First-principles data

Formula  Method  High-frequency dielectric constant  Lowest optical phonon frequency at Γ [1/cm]  Highest zone-centre vibrational frequency including the LO shift [1/cm]
double perovskite Ca₃WO₆  r2SCANh  3.86  78  828